Computed values

Pd4Cu3 [C2/m, no. 12] by G0W0 from r²SCAN -> G0W0 quasiparticle lifetime of electrons 2 eV above the Fermi level 8.9 fs, single-shot GW inelastic MFP of excited electrons at 2 eV 9.2 nm, single-shot GW inelastic MFP of excited electrons at 5 eV 2.4 nm, τh at 2 eV (G₀W₀) 2.0 fs, G0W0 hole inelastic mean free path at 2 eV 0.3 nm